Q: What does r²SCAN-D4//ωB97X-D3(BJ) (ωB97X-V for some structures) give for the reactant complex of the gas-phase ligand exchange MoO2(acac)2 + Al(CH3)3 → MoO2(acac)(CH3) + Al(acac)(CH3)2 (singlet; acac: acetylacetonate) (remark: not checked against measurements)?
A: The H − H(separated reactants) at 298 K is -111.8 kJ mol⁻¹.

Task: estimate the optB88-vdW//rev-vdW-DF2 result for the reaction Ir(CH2CHCHCH2)(Cp)* → Ir(CH2CHCHCH2)* + (Cp)* on Ir(211) precovered with 7.7 O per nm² (periodic surface cell of 1.82 square nanometres) (remark: the same calculation in rev-vdW-DF2 missed its lab check on clean surfaces' barriers; the barrier may be too high, as the path starts above the reactants' lowest state; the clean surface was searched harder than the layer; DFT didn't follow the whole path; the clean surface's value is doubtful).
Answer: transition-state energy relative to that on the clean surface, both referenced to the gas phase 3.90 eV

Q: What does r²SCAN give for a Zn atom (bonded to 4 O at 1.95 to 2.01 Å) (the higher in coupling of 2 such) in In-Zn-O in the amorphous phase (In:Zn at. ratio 1:3) (melt-quench model no. 5, without defects) (remark: such values missed their lab check; a learned potential made the glass)?
A: The QCC C_Q for Zn-67 is 17.6 MHz and the asymmetry parameter of the nuclear quadrupole interaction is 0.60.

Task: estimate the CCSD(T)//ωB97X-D3(BJ) result for the gas-phase dissociation SiMe3(CH2tBu) → SiMe3 + CH2tBu (remark: not checked against measurements).
Answer: ΔE_diss(0 K) 3.79 eV

Task: estimate the G0W0@ωB97X-D3(BJ)//ωB97X-D3(BJ) result for gaseous InMe(vinyl) (name: methyl(vinyl)indium) (remark: not checked against measurements).
Answer: electron binding energy of occupied level 7, numbered downward from the highest with degenerate levels taken together 13.8 eV, electron binding energy of occupied level 8, numbered downward from the highest with degenerate levels taken together 14.0 eV, electron binding energy of occupied level 9, numbered downward from the highest with degenerate levels taken together 15.5 eV, electron binding energy of occupied level 10, numbered downward from the highest with degenerate levels taken together 18.5 eV, electron binding energy of occupied level 11, numbered downward from the highest with degenerate levels taken together 18.6 eV and electron binding energy of occupied level 12, numbered downward from the highest with degenerate levels taken together 21.6 eV

Q: What does ωB97X-D3(BJ) give for the Mo(CH₃)₄F₂···Al(CH₃)₂F product complex formed by gas-phase ligand exchange between Mo(CH₃)₃F₃ and Al(CH₃)₃ (singlet spin state)?
A: The aluminum–fluorine distance for the bond that the reaction forms is 1.80 Å and the Mayer bond order of the Al–F bond formed in the reaction is 0.59.

Task: estimate the HSE result for Mn on Ga's site in zinc-blende GaAs (F-43m) (charge 0, spin 2, about C3v symmetry, nucleus: As with 3 Ga at 2.43 to 2.44 Å and 1 Mn at 2.52 Å, 2.52 Å from the atom with the most spin).
Answer: ⁷⁵As nuclear quadrupole coupling constant -28.6 MHz, nuclear quadrupole coupling asymmetry η 0.00, ∫(ρ↑ − ρ↓) dV over the atom's Voronoi cell -0.123 electrons, Ns↑ − Ns↓ in the atom's PAW sphere -0.002 electrons, p contribution to the site's PAW-sphere spin magnetisation -0.091 electrons and d-projected spin magnetization within the atom's PAW sphere 0.004 electrons

Task: estimate the HSE result for Sr on Hf's site next to Ta on Hf's site in monoclinic HfO2 (P21/c) (charge -2, spin 1/2, about C1 symmetry, nucleus: O with 3 Hf at 2.06 to 2.33 Å and 1 Ta at 2.29 Å, 2.29 Å from the atom with the most spin) (remark: the sign means little, as η is near 1).
Answer: eQV_zz/h at the ¹⁷O nucleus 1.23 MHz and nuclear quadrupole coupling asymmetry η 0.97

Task: estimate the r²SCAN on r²SCAN+rVV10 geometries result for the adsorbed product of the step OH* + H2O2 → OOH* + H2O on hydroxylated anatase TiO₂(001) at a terminal OH coverage of 4.7 nm⁻² (areal coverage of 0.78 per square nanometer) (remark: the real surface's full reconstruction is left out; the product may have lower forms).
Answer: vacuum-level shift upon adsorption (vs. the adsorbate-free surface) -0.09 eV

Task: estimate the r²SCAN+rVV10 result for a (001)-oriented LaNiO₃/P4mm-KNbO₃/LaNiO₃ heterostructure with LaO-terminated electrodes under short-circuit boundary conditions (17 cation planes thick, ending in NbO2, cubic perovskite LaNiO3 strained to fit the film, started as one domain, polarity named as it started, planes counted from the interface that the polarization points away from) (remark: not checked against measurements; the film split into two opposed domains, so its polarization and field are only means).
Answer: polar cation–anion off-centring along the film normal in cation layer 13 -0.05 Å, polar cation–anion off-centring along the film normal in cation layer 14 -0.05 Å, polar cation–anion off-centring along the film normal in cation layer 15 -0.10 Å, polar cation–anion off-centring along the film normal in cation layer 16 -0.09 Å and polar cation–anion off-centring along the film normal in cation layer 17 -0.17 Å

Task: estimate the RPBE on r²SCAN geometries result for vacancy-mediated migration of Cd in RuAl (Pm-3m, No. 221) (replacing aluminum, with an aluminum-site vacancy as its partner) (remark: not checked against measurements; a structure wasn't relaxed in its final electronic state; the vacancy wasn't relaxed in its final electronic state; in the lowest pair an atom of Ru has filled the Al vacancy and left its own site empty).
Answer: solute–vacancy binding energy (positive = attractive) 0.56 eV

Task: estimate the RPBE//rev-vdW-DF2 result for the SiH₃N(CH₃)₂* → N(CH₃)₂* + SiH₃* step on Si-terminated CoSi₂(111) already holding 6.3 CH₂CHCH₂* per nm² (periodic surface cell of 1.12 square nanometres) (remark: the barrier may be too high, as the path starts above the reactants' lowest state; the surface itself rearranges; the layer rearranges into a higher form than its reference, and a lower one may exist; the search may have missed a lower arrangement of the layer; the barrier may be too low, as DFT didn't follow the whole path; a lower path may have been missed).
Answer: transition-state energy relative to the gas-phase reactant 8.90 eV